{"formula": "CsC2O2", "sg": "C2/m, no. 12", "case": "-1.2% uniaxial strain along [010]", "xc": "PBEsol", "static k value": 6.5}
{"formula": "BeCd2Se3", "sg": "Cc", "xc": "r²SCAN", "static k value": 9.8}
{"formula": "BeZnGe2N4", "sg": "I-4, no. 82", "case": "at 4.5 GPa", "xc": "PBEsol", "static k value": 9.9}
{"formula": "Ba2OsO6", "sg": "P-3m1, no. 164", "xc": "r²SCAN", "static k value": 22.1}
{"formula": "SrCa2As2", "sg": "P-3m1, no. 164", "xc": "r²SCAN", "static k value": 13.1}
{"formula": "CdSb2PbO6", "sg": "R3, no. 146", "xc": "PBEsol", "static k value": 14.4}
{"formula": "ceria (CeO2)", "sg": "Fm-3m, no. 225", "case": "+4.5% shear strain between [001] and [110]", "xc": "r²SCAN+D3(BJ)", "static k value": 27.4, "measured": "unstrained CeO2 (Fm-3m): static permittivity 26 (bulk)"}
{"formula": "TeSeO6", "sg": "R-3", "case": "1 + 1 superlattice", "xc": "PBEsol", "remark": "doubtful", "static k value": 19.0}
{"formula": "Mg2Cd3SSe4", "sg": "R3m, no. 160", "case": "+1.5% biaxial strain in the (0001) plane, other dimensions held", "xc": "PBEsol", "remark": "doubtful", "static k value": 9.6}
{"formula": "PbMg4SeTe4", "sg": "I4/mmm, no. 139", "xc": "r²SCAN", "remark": "doubtful", "static k value": 37.0}
{"formula": "LuAlTa2O8", "sg": "Imm2, no. 44", "xc": "PBEsol", "static k value": 91.9}
{"formula": "Ba6S5Te", "sg": "C2/m, no. 12", "xc": "PBEsol", "static k value": 15.8}